According to r²SCAN molecular dynamics, the recoil ejection of HfS from the surface of reconstructed clean monoclinic HfO2(001) after replacing O with S at a density of 0.9 per nm² (kick along the outward normal to the group HfS as a whole with ligands that it shared with its neighbours, which has 5 Hf-O and 2 S-Hf bonds to the surface and whose Hf lies 0.88 Å below the highest atom, 1.06 nm² cell at 0 K, one trajectory after a recoil of 21.61 eV, the departing fragment being the kicked atoms with any ligands that hung on them, less any that have broken away) has a m_sph of the departing fragment at t = 118.75 fs of 0.32 Bohr magnetons, a m_sph of the departing fragment at t = 155.43 fs of 0.48 Bohr magnetons, a m_sph of the departing fragment at t = 198.06 fs of 0.25 Bohr magnetons and a m_sph of the departing fragment at t = 242.65 fs of 0.37 Bohr magnetons.